Simulation summary

AgMg2Sr (#63) by r2SCAN meta-GGA => B0 33 GPa
Ag2Sc2SnS6 (C2/m) by r2SCAN meta-GGA => single-crystal elastic constant C11 123 GPa, single-crystal elastic constant C12 40.4 GPa, single-crystal elastic constant C13 42.8 GPa, single-crystal elastic constant C22 108 GPa, single-crystal elastic constant C23 28.0 GPa, single-crystal elastic constant C33 77.2 GPa
FrHBr2 (#15) by r2SCAN+rVV10 => hull distance 16 meV/atom, crystallographic density Dx 4.05 g/cm3, formation energy per atom including spin-orbit coupling -1.110 eV/atom
VZrKF7 (#52) by r2SCAN+U => modulus of rigidity 26.5 GPa, Young's modulus E 65.5 GPa, Poisson ratio (ν) 0.23, crystallographic density Dx 3.72 g/cm3, B 38.1 GPa, universal elastic anisotropy index 1.8
UInFeS3 (#63) by r2SCAN meta-GGA => bulk resistivity times mean free path along the axis where the product is largest 457 ×10⁻¹⁶ Ω m², transport spin polarization Pt -100 %
Ba6SbTe2I3 (#12) by r2SCAN+rVV10 => EFG Vzz (Sb) 3.10 ×10²¹ V/m², EFG asymmetry parameter η at the Sb site 0.07, absolute value of the nuclear quadrupole coupling constant of antimony 40.7 MHz, highest Sb NQR frequency 12.2 MHz, EFG Vzz (Te) 3.29 ×10²¹ V/m², EFG asymmetry parameter η at the Te site 0.01
K3Ta2BS11 (Cc) by r2SCAN+rVV10 => computed lowest direct energy gap with spin–orbit effects 2.09 eV
RuC4O4 (ruthenium tetracarbonyl) (#72) by r2SCAN+rVV10 => dNN(C–O) 1.14 Å, dNN(Ru–C) 1.93 Å
FePaSi2 (#62) by r2SCAN meta-GGA => net magnetic moment μ 0.00 μB per atom
SnPtCoSc (#216) by r2SCAN meta-GGA => D(EF) 0.23 per eV per atom
VBiEu2O6 (#36) by r2SCAN meta-GGA => CBM effective mass 12.00 m0
Ti4Cu3LaO12 (#204) by r2SCAN+U => highest O NQR frequency 0.473 MHz